Simulation summary

Calculations on thallium silver ruthenium fluoride (TlAgRuF6) (space group C2) with r2SCAN yield an average atomic basin volume of thallium from Bader analysis of 31.3 Å^3, an average atomic basin volume of silver from Bader analysis of 21.5 Å^3, an average atomic basin volume of ruthenium from Bader analysis of 10.7 Å^3 and an average atomic basin volume of fluorine from Bader analysis of 15.6 Å^3.